{"compound": "In7As3Sb4", "space_group": "R3m", "method": "MGGAC", "theoretical energy gap [eV]": 0.28}
{"compound": "Ca3Ta2O8", "space_group": "R-3m", "method": "GGA-PBEsol", "static relative permittivity": 35.6}